Calculated properties

film of SiO2 on (110) Si0.75Ge0.25 fully strained to Si, O atom (bonded to 2 Si at 1.61 to 1.65 Å with an angle of 138°; 3.3 Å from the defect's centre; 0.4 Å into the amorphous SiO2 from the interface) at a Si dangling bond (backed by three Si, a centre of the Pb family) (charge 0; spin moment 1 μB; 1.0 Å into the Si0.75Ge0.25 from the interface) in a stack by PBEsol ΔSCF on HSE06 geometries (remark: atoms' shifts narrowly missed their lab check; one small model of the interface; the mean of any spin-split line) → core-level O 1s binding-energy shift (relative to the mean line inside the amorphous SiO2 without the defect) -1.02 eV
SiO2 on InGaZnO4 (both amorphous, model 2), O atom (bonded to 1 H at 0.97 Å, 2 In at 2.14 to 2.20 Å and 1 Zn at 2.21 Å; bonded to the added H; 0.6 Å into the amorphous InGaZnO4 from the interface) at a Ga vacancy with added H (charge -2; 1.1 Å into the amorphous InGaZnO4 from the interface) in a stack by PBEsol ΔSCF on HSE06 geometries (remark: atoms' shifts narrowly missed their lab check; one small model of the interface; includes a wider rearrangement of the stack; atoms move off their sites) → core-level O 1s binding-energy shift (relative to the same atom without the defect) 0.82 eV, initial-state part of the O 1s shift (relative to the same atom without the defect) 0.25 eV, final-state (screening) part of the O 1s shift (relative to the same atom without the defect) 0.57 eV